Simulation summary

* RuNiCuAl2 (I4mm, #107), under uniaxial strain of +2.4% in the [110] direction: PBEsol density of states within about 0.2 eV of the Fermi level 0.458 states/eV per atom, Drude plasma energy (mean over directions) 5.110 eV, resistivity times mean free path, ρλ (mean over directions) 10.33 10⁻¹⁶ Ω m², energy relative to the unstrained cell 5.443 meV/atom, uniaxial stress, positive in tension 5.791 GPa
* SnSiGe2 (P3m1, #156), +3% biaxial strain parallel to (0001), zero out-of-plane strain: r2SCAN mean distance to the nearest neighbour 2.540 Å, shortest distance from Si to its first shell of neighbours 2.550 Å, longest distance from Si to its first shell of neighbours 2.633 Å
* Ba4RhAsBrCl (P2/m, #10): r2SCAN mean electron mass 0.49 electron masses
* LaAuCdSb2 (P3m1, #156): PBEsol (remark: doubtful: the gap is so narrow that the bands may be crossed or inverted) calculated smallest direct gap 0.155 eV
* Al2ZnGeN4 (I-4, #82): LDA calculated smallest direct gap 3.119 eV
* LaAu2InO4 (P-3m1, #164): HSE06 calculated smallest direct gap 2.201 eV
* Nb2PtAu (P4/mmm, #123): r2SCAN (remark: doubtful) density of states within about 0.2 eV of the Fermi level 0.615 states/eV per atom, mean Fermi velocity 4.809 10⁵ m/s
* In2SnF4 (I4/mmm, #139): rVV10 (remark: without LO-TO splitting) top optical phonon 316 cm⁻¹
* EuSb2O4I (P4/mmm): LDA+U volume 16.7 Å³ per atom
* Zr2InC MAX phase: PBEsol energy of formation -0.79 eV per atom
* TiRhCu4 (F-43m, #216): SOGGA energy of formation -0.17 eV per atom
* Ru2SiP (P4/mmm, #123): HISS calculated band gap 0.00 eV
* CeZn2GaAl (Imm2): HSE06 net moment 0.20 μB per atom
* RhSbO4 (Cmmm, #65): LDA density of states within about 0.2 eV of the Fermi level 0.147 states/eV per atom
* RbAcSeTe (R3m, #160): BEEF-vdW (remark: without LO-TO splitting) top optical phonon 128 cm⁻¹
* SnGe3O8 (Immm, #71): r2SCAN (remark: without LO-TO splitting) top optical phonon 855 cm⁻¹
* Pb2TeI2 (R-3m, #166): DD-RSH-CAM calculated band gap 2.19 eV
* NiAu7 (Fm-3m): EAM (force field) volume 16.3 Å³ per atom
* SrCu2SiS4 (I-42m, #121): WC mean electron mass 0.25 electron masses
* CsC2 (I4/mmm, #139): r2SCAN+SOC density of states within about 0.2 eV of the Fermi level 0.802 states/eV per atom, mean Fermi velocity 2.889 10⁵ m/s
* Hf3VO8 (Immm, #71): r2SCAN density 8.323 g/cm³, mean distance to the nearest neighbour 1.998 Å, lattice constant a 6.321 Å, lattice constant b 6.692 Å, lattice constant c 6.739 Å, mean distance from V to its 6 nearest neighbours 1.970 Å
* Ir4Ga3Al (P4/mmm, #123): r2SCAN-L density of states within about 0.2 eV of the Fermi level 0.361 states/eV per atom
* RbCsSc2S4 (P-6m2, #187): rSCAN (remark: doubtful: it includes the strain energy of another functional's geometry) energy of formation -1.99 eV per atom
* Cd2OS (P3m1), at 1.5 GPa: r2SCANh volume 20.0 Å³ per atom